Calculated properties

Compound	Symmetry	Theory	Remark	Result
La2ZnO4	Cmce	r²SCAN	-	shear modulus 63 GPa; elastic modulus 163 GPa
copper selenophosphate (010)/Ho2O2Se(0001) interface	-	r2SCAN+rVV10 with HSE06 band edges	4f levels left out	ΔE_v (Cu3PSe4 relative to Ho2O2Se) 0.356 eV; ΔE_c (Cu3PSe4 relative to Ho2O2Se) -1.53 eV
InSe on MoTeS	-	HSE06 with r2SCAN's spin-orbit shift	-	calculated E_g(MoTeS) 1.49 eV; calculated E_g(InSe) 2.39 eV
PrMg(111) on top of SrMg2Bi2(0001)	-	r2SCAN+rVV10 with HSE06 band edges	this method failed a lab check: a barrier's change between two metals on one substrate; 4f levels left out	n-type Schottky barrier 0.311 eV
P21/m HfS3(001) on P63mc CdBr2(0001)	-	r2SCAN+rVV10 with HSE06 band edges	-	ΔE_v (HfS3 relative to CdBr2) 1.42 eV; ΔE_c (HfS3 relative to CdBr2) -0.534 eV
titanium aluminide (101) in contact with calcium fluoride (110) (fluorite type)	-	r2SCAN+rVV10 with HSE06 band edges	-	n-type Schottky barrier 2.76 eV
Fm-3m HfN(100) on R-3 BaSnF6(10-10)	-	r2SCAN+rVV10	-	shortest interfacial contact distance 1.95 Å; interfacial dipole -1.44 eV
zinc metagermanate (0001)/rhombohedral molybdenum disulfide (0001)	-	r2SCAN+rVV10	-	W_sep 0.516 J/m^2; shortest interfacial contact distance 2.62 Å; interfacial dipole 0.523 eV
AlGaSb (Al fraction 0.9375)/gallium antimonide heterojunction (substrate: InAs(001))	-	HSE06+SOC	-	ΔE_c (GaSb relative to Al0.9375Ga0.0625Sb) -0.361 eV; ΔE_v (Al0.9375Ga0.0625Sb relative to GaSb) -0.415 eV; calculated E_g(Al0.9375Ga0.0625Sb) 1.39 eV; calculated E_g(GaSb) 0.610 eV
Ba3P4(110)/gallium antimonide (110) interface, fit 2	-	r2SCAN+rVV10 with HSE06 band edges	-	ΔE_v (Ba3P4 relative to GaSb) -0.799 eV; ΔE_c (Ba3P4 relative to GaSb) -0.343 eV
copper(111)/hafnium diselenide (0001)	-	r2SCAN+rVV10	-	shortest interfacial contact distance 2.41 Å; interfacial dipole -0.0591 eV
iridium(111) in contact with Sr-terminated strontium stannate (010) (orthorhombic perovskite type)	-	r2SCAN+rVV10 with HSE06 band edges	-	n-type Schottky barrier 1.17 eV